First-principles data

H₈Si₉C₄O₁₅F₆ (No. 1) by DFT-HSE06 -> calculated band gap 5.2 eV